Calculated properties

wurtzite GaN alloyed with Lu at 16.7% of the cation sites ((0001) thin film under -3% biaxial strain, one quasirandom Ga₄₀Lu₈N₄₈ supercell) was studied in r2SCAN+rVV10 (remark: the same calculation in HSE06 missed its lab check), where its computed band gap (counting any defect levels) equals 2.58 eV.

rutile TiO2 with 1 Zr for Ti in 8 formula units ((101) film clamped to the lattice of RuO2, space group P-1) was studied in r2SCAN+rVV10 (remark: not checked against measurements; for one orientation of the dopants), where its computed band gap equals 2.34 eV.